Simulation summary

Compound, Space group, Theory, Lowest optical phonon at the zone centre (negative if imaginary) [cm⁻¹]
orthorhombic CuPt5, Cmmm, GGA-PBEsol, 99.10
cubic BHfRu3, Pm-3m, HSE06 hybrid DFT, 133.0